Simulation summary

amorphous HfO2 surface with an OH density of 6.7 nm⁻², reaction O-H* + HfCp(OMe)3 → O-Hf(C5H5)(OMe)2* + MeOH (HfCp(OMe)3 = (cyclopentadienyl)trimethoxohafnium) at a full inhibitor layer of bis(dimethylamino)dimethylsilane (bound by SiMe2(NMe2)2 + H* → SiC4H12N* + C2H7N; 1.7 per nm²), lateral cell area 1.19 nm², under 10 Pa of gas
functional: transition-state theory on optB88-vdW//r²SCAN+rVV10
remark: not checked against measurements; from a constrained structure, not a true saddle; includes a rearrangement of the surface; one patch of a glass that a learned potential made; the top may be a constrained point on the way into the layer; with estimated vibrations
base-10 logarithm of the per-site net rate in s⁻¹ at 150 °C, assuming no competing reactions: -5.0
base-10 logarithm of the per-site net rate in s⁻¹ at 250 °C, assuming no competing reactions: -5.3
base-10 logarithm of the per-site net rate in s⁻¹ at 350 °C, assuming no competing reactions: -5.4

amorphous SiO2 surface with an OH density of 4.1 nm⁻², reaction OH* + Si(nBu)(OH)3 → C4H11O3Si* + H2O (Si(nBu)(OH)3 = butyltrihydroxysilane), lateral cell area 1.45 nm², under 10 Pa of gas
functional: transition-state theory on ωB97M-V//r²SCAN+rVV10
remark: r2SCAN+rVV10 missed its lab check on sticking probabilities; a higher saddle may lie on the way; one patch of a glass that a learned potential made; the adsorbed and transition states count from slightly different forms of the surface; the reference surface relaxed to a lower form; the slab has a lower form
base-10 logarithm of the per-site net rate in s⁻¹ at 150 °C, assuming no competing reactions: -5.6
base-10 logarithm of the per-site net rate in s⁻¹ at 250 °C, assuming no competing reactions: -5.3
base-10 logarithm of the per-site net rate in s⁻¹ at 350 °C, assuming no competing reactions: -5.2
base-10 logarithm of the per-site net rate in s⁻¹ at 450 °C, assuming no competing reactions: -5.0

pristine TiN(100), reaction Ru(tmm)(CO)3 → Ru(tmm)(CO)2* + CO* (Ru(tmm)(CO)3 = tricarbonyl(trimethylenemethane)ruthenium) at a full inhibitor layer of diethyl disulfide (bound by Et2S2 → 2 C2H5S*; 2.8 per nm²), less one molecule per cell,, lateral cell area 1.78 nm², under 10 Pa of gas
functional: transition-state theory on optB88-vdW//r²SCAN+rVV10
remark: not checked against measurements; a higher saddle may lie on the way; no saddle was found; other bonds change too; the product can fall back, so it assumes a further step that takes 1 s; the products lie above the transition state; with estimated vibrations
base-10 logarithm of the per-site net rate in s⁻¹ at 150 °C, assuming no competing reactions: -20.4
base-10 logarithm of the per-site net rate in s⁻¹ at 250 °C, assuming no competing reactions: -19.1
base-10 logarithm of the per-site net rate in s⁻¹ at 350 °C, assuming no competing reactions: -18.2

W(110)-(2×1)-O (0.5 ML, threefold hollow sites), reaction Ru(EtCp)2 → C14H17Ru* + H* (by C-H scission, on the surface's metal atoms; Ru(EtCp)2 = bis(ethylcyclopentadienyl)ruthenium) at a full inhibitor layer of (dimethylamino)trimethylsilane (bound by SiMe3(NMe2) → SiC3H9* + C2H6N*; 1.2 per nm²), lateral cell area 1.70 nm², under 10 Pa of gas
functional: transition-state theory on rev-vdW-DF2//r²SCAN+rVV10
remark: not checked against measurements; assumes that the H is carried off; with estimated vibrations
base-10 logarithm of the per-site net rate in s⁻¹ at 150 °C, assuming no competing reactions: -7.5
base-10 logarithm of the per-site net rate in s⁻¹ at 250 °C, assuming no competing reactions: -6.3
base-10 logarithm of the per-site net rate in s⁻¹ at 350 °C, assuming no competing reactions: -5.4